DFT results

| formula | symmetry | case | theory | remark | result |
|---|---|---|---|---|---|
| AlIn2Mg9 | P4/mmm, #123 | - | PBEsol | - | density of states within about 0.4 eV of the Fermi level 0.399 states/eV per atom |
| Sn9La2Mg | P4/mmm, #123 | arsenic on the tin site (site 3 of 4), 1/18 substitution | r2SCAN+D3(BJ) | - | density of states within about 0.4 eV of the Fermi level 0.488 states/eV per atom |
| BiLa6Se5 | C2/m, #12 | - | LDA | - | density of states within about 0.4 eV of the Fermi level 0.489 states/eV per atom |
| Ti5As3 | P63/mcm, #193 | neutral arsenic vacancy defect, 32-atom simulation cell | r2SCAN | - | density of states within about 0.4 eV of the Fermi level 0.812 states/eV per atom |
| ZnSc3O | Pm-3m, #221 | neutral interstitial argon, 40-atom simulation cell | r2SCAN+rVV10 | - | density of states within about 0.4 eV of the Fermi level 0.499 states/eV per atom |
| NiFe3 | P2/m, #10 | cobalt on the iron site (8-fold site), with 4.17% cobalt | BEEF-vdW | - | density of states within about 0.4 eV of the Fermi level 0.908 states/eV per atom; spin polarisation near the Fermi level -53.58 %; net spin moment of the cell 66.88 μB; largest spin moment on one atom 2.622 μB |
| Ti3AlC | Pm-3m | Ge substituting for Ti, 1 in 24 | r2SCAN | - | density of states within about 0.4 eV of the Fermi level 0.660 states/eV per atom |
| Ca2PtAl3 | P63/mmc | neutral Ca vacancy, 36-atom cell | r2SCAN | - | density of states within about 0.4 eV of the Fermi level 0.367 states/eV per atom |
| Hf2TiTe6 | - | neutral Te vacancy (next to 3 Hf) in a sheet, 27-atom cell | r2SCAN+SOC | - | density of states within about 0.4 eV of the Fermi level 0.503 states/eV per atom |
| Sn2NiSrGe | I4mm, #107 | - | AM05 | - | density of states within about 0.4 eV of the Fermi level 0.324 states/eV per atom |
| GaIrFeTi | F-43m, #216 | platinum on the iridium site, 1/8 substitution | PBEsol | doubtful: the moment doesn't fit the electron count, so bands are partly filled on this k-mesh | density of states within about 0.4 eV of the Fermi level 0.482 states/eV per atom; spin polarisation near the Fermi level 9.12 %; net spin moment of the cell 0.557 μB; largest spin moment on one atom 0.160 μB |
| ordered Hf0.5Zr0.5Zn2 | F-43m, #216 | - | r2SCAN-L | - | density of states within about 0.4 eV of the Fermi level 0.956 states/eV per atom |
| PdIn | Pm-3m | Au substituting for Pd, 1 in 16 | PBEsol | - | density of states within about 0.4 eV of the Fermi level 0.339 states/eV per atom |
| ordered Hf0.5Zr0.5Ge | R-3m, #166 | neutral zirconium-on-hafnium antisite, 28-atom simulation cell | HSE06 | - | density of states within about 0.4 eV of the Fermi level 0.188 states/eV per atom |
| Ti2Hf2GeSi7 | C2, #5 | neutral silicon vacancy defect (next to 3 Hf, 5 Si and 2 Ti), 24-atom simulation cell | HSE06 | - | density of states within about 0.4 eV of the Fermi level 0.346 states/eV per atom |
| YCa3 | P4/nmm, #129 | neutral calcium vacancy defect (site 1 of 3), 32-atom simulation cell | r2SCAN+SOC | - | density of states within about 0.4 eV of the Fermi level 1.219 states/eV per atom |
| Au5Ag | P4/mmm | Cu substituting for Ag, 1 in 4 | LDA | - | density of states within about 0.4 eV of the Fermi level 0.285 states/eV per atom |
| PtTaSSe3 | P3m1, #156 | neutral interstitial hydrogen, 24-atom simulation cell | rev-vdW-DF2 | - | density of states within about 0.4 eV of the Fermi level 0.361 states/eV per atom |
| RhZrMg | P4/nmm, #129 | - | r2SCAN+SOC | - | density of states within about 0.4 eV of the Fermi level 0.576 states/eV per atom |
| AlIn5N3As3 | Cm, #8 | silicon on the arsenic site (site 2 of 3), 1/9 substitution | r2SCAN+SOC | - | density of states within about 0.4 eV of the Fermi level 0.092 states/eV per atom |
| Au4La3Sr | P4/mmm, #123 | neutral strontium-on-lanthanum antisite (site 3 of 3), 32-atom simulation cell | r2SCAN+SOC | - | density of states within about 0.4 eV of the Fermi level 0.698 states/eV per atom |
| InIr2Sc4 | R-3m, #166 | - | HSE06 | - | density of states within about 0.4 eV of the Fermi level 0.393 states/eV per atom |
| Sr3TaGa2O9 | P-3m1 | Si substituting for Ga, 1 in 4 | r2SCAN | - | density of states within about 0.4 eV of the Fermi level 0.318 states/eV per atom |
| CaY3Zr2N6 | C2/m | - | HSE06 | - | density of states within about 0.4 eV of the Fermi level 0.126 states/eV per atom |